Computed values

Q: What does B3LYP-D4/C-PCM give for the third transition state in the aqueous cleavage of the Sn-O bond of Sn(OH)3-OZn(OH)(H2O)2 (a cluster model of an oxide of In, Ga, Zn or Sn, such as IGZO or ITO) by HF with H3O⁺ (3 further explicit waters, etchant at 1 mol/L, its parts already together, a path on which the metal first binds the new group; at this point: Sn-O breaks)?
A: The tin–oxygen separation along the bond to the leaving group is 2.877 Å.

Q: What does r2SCAN give for an In atom (bonded to 6 O; 2.60 Å from the defect) at interstitial H (charge -1; as a hydroxyl; nearest metals In at 2.6 Å, Zn at 2.6 Å, In at 2.7 Å, Ga at 2.8 Å and Ga at 3.0 Å) in amorphous In-Ga-Zn oxide (In:Ga:Zn = 3:2:1) (remark: not checked against measurements; a learned potential made the glass; it may ionize in a larger cell; metals trap two of the electrons, and in HSE06 such forms are almost never as stable as charge +1; without the cell's charged background, about 0.2 eV higher per unit of positive charge; with the core hole its sign may differ)?
A: The initial-state ΔBE(In 1s) vs. the In mean in the defect-free film is -0.08 eV and the initial-state In 1s core-level binding energy shift relative to the same atom in the defect-free structure is -0.05 eV.